Formula; Space group; Case; Theory; Remark; Result; measured
TiCoPt; Pmmn, #59; -; DFT-r2SCAN; -; volume 14.6 Å³ per atom; -
Li₂CaP₂; I4/mmm, #139; -; LAK; -; volume 17.3 Å³ per atom; -
SrBiO2Cl; Cmcm; -; AFQMC on cohesion (with the RPA's size correction); -; "atomisation energy per atom calculated with AFQMC 4.462 eV atom⁻¹; proportion of the cohesion energy arising from correlation effects 44 %"; -
CePtSb; F4̄3m, #216; -; DFT-r2SCAN; -; volume 25.8 Å³ per atom; -
antifluorite Na₂O; -; -; G₀W₀@r2SCAN; -; calculated Eg,dir − Eg (G0W0, no excitonic effects) 0.00 eV; -
TaOs₃(101̄3) surface; P6₃/mmc, #194; -; DFT-r2SCAN; -; electron work function 4.59 eV; -
Fe2MnGa; I4/mmm; (112) surface; DFT-r2SCAN; -; electron work function 4.53 eV; -
Sc₃Au₄Zn₂(112) surface; I4/mmm, #139; -; DFT-r2SCAN; -; electron work function 3.77 eV; -
Zn₃MnS₄; P3m1, #156; -; DFT-r2SCAN; -; magnetic moment per atom 0.00 μB per atom; -
ScFeGe(202̄1) surface; P6̄2m, #189; -; DFT-r2SCAN; -; surface energy γ 1.60 J/m2; -
ordered Ge₀.₁₂₅Si₀.₈₇₅(111) surface; P1, #1; -; DFT-r2SCAN; -; surface energy γ 1.52 J/m2; -
Er₂Os₃Ir; P6₃/mmc, #194; -; DFT-r2SCAN; -; formation enthalpy -0.56 eV atom⁻¹; -
Ca₃SiBr₂; C2/m, #12; -; DFT-HSE06; -; calculated Eg (direct) 1.20 eV; -
Mg3SeS2; P-3m1; -; diffusion Monte Carlo on cohesion (with LDA's fixed nodes); -; cohesive energy E_coh from diffusion quantum Monte Carlo 3.82 eV atom⁻¹; -
Sc2Ge2O7; Fd-3m; -; G₀W₀@r2SCAN (with r2SCAN's spin-orbit coupling added); -; "calculated lowest direct energy gap at the G0W0 level including spin–orbit interaction 6.53 eV; calculated G₀W₀+SOC gap difference Eg(direct) − Eg(fundamental) 0.10 eV"; -
K3PtH5; P4/mbm; -; DFT-r2SCAN; -; volume 17.2 Å³ per atom; -
Na₂ZrTeO₆; R3̄, #148; -; DFT-r2SCAN; -; "density 4.99 g cm⁻³; decomposition energy (negative if stable) -29 meV/atom; cohesive energy 4.96 eV atom⁻¹"; -
Zr₂PbC MAX phase; -; -; DFT-r2SCAN; -; "density 8.93 g cm⁻³; decomposition energy (negative if stable) -37 meV/atom; cohesive energy 6.25 eV atom⁻¹; DOS(EF) 0.41 per eV per atom"; density 9.2 g/cm³ (M2AX (211 MAX phase), theoretical density from lattice parameters)
Lu2Se2S; Fddd; -; r2SCAN+rVV10; -; volume 25.5 Å³ per atom; -
BaMgH4; Cmcm; -; DFT-r2SCAN; -; formation enthalpy -0.51 eV atom⁻¹; -
LaNi₂P₂; I4/mmm, #139; -; DFT-PBEsol; -; formation enthalpy -1.08 eV atom⁻¹; -
NiP₂O₆; C2/c, #15; -; a test of r2SCAN+U's magnetic order (no splitting calculated); not an altermagnet; average altermagnetic spin splitting (HSE06) 0.000 eV; -
Ca₃Pd₇As₄(111) surface; C2/m, #12; -; DFT-r2SCAN; -; surface energy γ 0.98 J/m2; -
Ti₅Sn₃; P6₃/mcm, #193; Sb in dilute solid solution; DFT-r2SCAN; -; "Sn-site substitutional solution enthalpy of Sb -0.97 eV; enthalpy of solution of Sb substituting for Sn at the solubility limit 0.26 eV; misfit volume of substitutional antimony on the tin sublattice 0.2 Å^3"; -